According to LDA, the AbbA BcA-stacked SnSSe/GaSe heterobilayer with SnSSe on top (S-Sn-Se from the bottom) (anion positions in capital letters, lowest plane first, strained to remove the lattice mismatch) (remark: not checked against measurements) has an interlayer separation measured between the facing planes of atoms of 2.894 angstrom, an electrostatic potential difference (vacuum above minus vacuum below) of 98.3 mV, a frequency of the shearing vibration between rigid layers of 17.9 cm^-1 and a rigid-layer compressional mode frequency of 29.2 cm^-1.

At the LDA level, a bilayer of GaSe-type GaInS2 (S-In-Ga-S from the bottom) on GaSe in AbbA BccB stacking (anion positions in capital letters, lowest plane first, strained to remove the lattice mismatch) (remark: not checked against measurements) shows an interlayer separation measured between the facing planes of atoms of 2.981 angstrom, an electrostatic potential difference (vacuum above minus vacuum below) of 260.5 mV, a frequency of the shearing vibration between rigid layers of 14.8 cm^-1 and a rigid-layer compressional mode frequency of 26.8 cm^-1.